DFT results

We ran CCSD(T)//ωB97X-D3(BJ) on the gas-phase dissociative ionization e⁻ + CHF2I → CHFI + F⁺ + 2 e⁻ and found that its reaction threshold energy from thermochemistry at 0 K is 22.26 eV.
We ran CCSD(T)//ωB97X-D3(BJ) on the gas-phase dissociative electron attachment e⁻ + SbO2F → SbOF⁻ + O (remark: not checked against measurements) and found that its reaction threshold energy from thermochemistry at 0 K is 0.62 eV.
When the gas-phase electron-impact dissociative ionization TiCl₃(OAc) + e⁻ → OAc⁺ (rearranged) + TiCl₃ + 2e⁻ is calculated with r²SCAN-D4//ωB97X-D3(BJ) (remark: not checked against measurements), the reaction threshold energy from thermochemistry at 0 K is 12.06 eV.
When the gas-phase dissociative electron attachment e⁻ + In(C5Me5)Me2 → InMe2 + C5Me5⁻ is calculated with ωB97M-V//ωB97X-D3(BJ) (remark: not checked against measurements), the reaction threshold energy from thermochemistry at 0 K is 1.04 eV.
We ran CCSD(T)//ωB97X-D3(BJ) on the process MoFCl(g) + e⁻ → MoCl(g) + F⁺(g) + 2e⁻ (remark: not checked against measurements) and found that its reaction threshold energy from thermochemistry at 0 K is 22.42 eV.
When the gas-phase ion-pair formation e⁻ + HNsBu2 → NsBu2⁺ (rearranged) + H⁻ + e⁻ (parent molecule: di-sec-butylamine) is calculated with PBE0-D3(BJ)//ωB97X-D3(BJ) (remark: not checked against measurements), the reaction threshold energy from thermochemistry at 0 K is 7.70 eV.
When the gas-phase dissociative ionization e⁻ + OF2 → OF + F⁺ + 2 e⁻ is calculated with CCSD(T)//ωB97X-D3(BJ) (remark: not checked against measurements), the reaction threshold energy from thermochemistry at 0 K is 18.95 eV.
When the gas-phase ion-pair formation e⁻ + Ru(allyl)(cod) → Ru(allyl)⁻ + cod⁺ + e⁻ (cod: 1,5-cyclooctadiene) is calculated with PBE0-D3(BJ)//ωB97X-D3(BJ) (remark: not checked against measurements; a ground state's spin is unsure; lacks the spin-orbit correction), the reaction threshold energy from thermochemistry at 0 K is 11.10 eV.
We ran B2GP-PLYP-D3(BJ)//ωB97X-D3(BJ) on the gas-phase dissociative ionization e⁻ + GeMe2(iPr) → GeMe2⁺ + iPr + 2 e⁻ (remark: not checked against measurements) and found that its reaction threshold energy from thermochemistry at 0 K is 9.60 eV.
When the dipolar dissociation (DD) channel e⁻ + RhF(CO)₃ → F⁻ + [Rh(CO)₃]⁺ + e⁻ (gas phase) is calculated with r²SCAN-D4//ωB97X-D3(BJ) (remark: not checked against measurements), the reaction threshold energy from thermochemistry at 0 K is 8.75 eV.
When the gas-phase dissociative ionization e⁻ + SnCl2(SMe2) → SnCl(SMe2)⁺ + Cl + 2 e⁻ is calculated with ωB97M-V//ωB97X-D3(BJ) (remark: not checked against measurements), the reaction threshold energy from thermochemistry at 0 K is 10.23 eV.
When the gas-phase dissociative electron attachment e⁻ + AlH2(SiMe3) → AlH2 + SiMe3⁻ is calculated with r²SCAN-D4//ωB97X-D3(BJ) (remark: not checked against measurements), the reaction threshold energy from thermochemistry at 0 K is 1.99 eV.